Computed values

Compound & Case & Method & Remark & Desorption energy of the gaseous product [eV] \\
\hline
α-cristobalite SiO$_2$(101) slab terminated by 4.9 single Si–OH groups per nm² of surface & etch step (*O)3SiF + HF(g) + H2O(g) → (*O)2SiF2 + *OH + H2O(g) (HF breaking the Si-O back bond, with H2O as the proton's relay; biaxially strained by -4%), 1.50 nm² cell & rev-vdW-DF2//r2SCAN+rVV10 & not checked against measurements; a better way to the gas may need less & 0.32 \\
β-Si3N4(0001) with 6.0 NH2 and 6.0 NH per nm² & etch step (*N)2(*NH)SiF + HF(g) + H2O(g) → (*N)(*NH)SiF2 + *NH + H2O(g) (HF breaking the Si-N back bond (to *N), with H2O as the proton's relay), 1.50 nm² cell & r2SCAN+rVV10 & not checked against measurements; a better way to the gas may need less & 0.48 \\
H-terminated Ge(001)-(2×1) except at the reaction site & reaction SnH2* → Sn* + H2(g) (elimination from an adsorbed fragment; the group's H leaves with one of its own H atoms) bridging neighbouring atoms of two dimers in one row (Ge and Ge), 2.56 nm² cell & r2SCAN+rVV10 & not checked against measurements; includes a rearrangement after desorption & -0.36 \\